cobalt (Co) (P6$_3$/mmc), cleavage fracture on a (0001) plane decorated with Zr_Co substitutional defects, Zr at the cleaved surface after relaxation, Zr areal density 4.78 nm⁻², i.e. 1 per 4 in-plane primitive cells, uncharged cell, interlayer spacing 1.98 Å at the cut
functional: DFT (PBEsol)
net Bader charge of zirconium: 1.22 e
shortest zirconium-cobalt distance: 2.545 Å
height of zirconium relative to the outermost substrate atom: 0.66 Å
μ(Zr): 0.31 μB